| Compound | Symmetry | System | Theory | Remark | Surface energy σ [J m⁻²] |
|---|---|---|---|---|---|
| Sr2Si | Pnma | (110) surface, 8.6 Å film | PBEsol+D3(BJ) | doubtful: it includes the strain energy of another functional's geometry | 1.0 |